[GGA-PBEsol] BaSr3O3 (Ima2): total energy with respect to the R3m-ordered phase = 2.526 meV per atom
[rVV10] TaWV2Se8 (Imm2, no. 44), ferromagnetic configuration: theoretical band gap = 0.00 eV